Calculated properties

Calculations on a Si atom (bonded to 3 Si at 2.35 to 2.46 Å; 2.4 Å from the defect's centre; 2.5 Å into the Si from the interface) at a Si vacancy with added 2 H (charge 0; 3.4 Å into the Si from the interface) in a stack of model structure 3 for the SiO2-on-Si(001) system with PBEsol ΔSCF on HSE06 geometries (remark: atoms' shifts narrowly missed their lab check; one small model of the interface; the frozen core made Si's shifts 12% too large in test molecules) yield a core-level Si 2p binding-energy shift (relative to the mean line inside the Si without the defect) of -0.07 eV, an initial-state part of the Si 2p shift (relative to the mean line inside the Si without the defect) of 0.24 eV and a final-state (screening) part of the Si 2p shift (relative to the mean line inside the Si without the defect) of -0.31 eV.

With PBEsol ΔSCF on HSE06 geometries, we obtain for a Si atom (bonded to 4 O at 1.61 to 1.62 Å; 3.6 Å from the defect's centre; 3.3 Å into the amorphous SiO2 from the other interface) at interstitial C (charge 0; 4.7 Å into the amorphous SiO2 from the interface) in a stack of SiO2 on a 4H-SiC(11-20) substrate (remark: atoms' shifts narrowly missed their lab check; one small model of the interface; the frozen core made Si's shifts 12% too large in test molecules) a core-level Si 2p binding-energy shift (relative to the same atom without the defect) of 0.06 eV, an initial-state part of the Si 2p shift (relative to the same atom without the defect) of 0.10 eV and a final-state (screening) part of the Si 2p shift (relative to the same atom without the defect) of -0.04 eV.

With r2SCAN ΔSCF on HSE06 geometries, we obtain for a Si atom (bonded to 1 H at 1.61 Å, 1 Si at 2.31 Å and 3 Ge at 2.36 to 2.62 Å; bonded to the added H; 8.0 Å into the Si0.5Ge0.5 from the other interface) at interstitial H (charge -1; 7.9 Å into the Si0.5Ge0.5 from the interface) in a stack of pseudomorphic Si0.5Ge0.5/Si(001) (remark: atoms' shifts narrowly missed their lab check; one small model of the interface; the frozen core made Si's shifts 12% too large in test molecules) a core-level Si 2p binding-energy shift (relative to the mean line inside the Si0.5Ge0.5 without the defect) of -0.43 eV.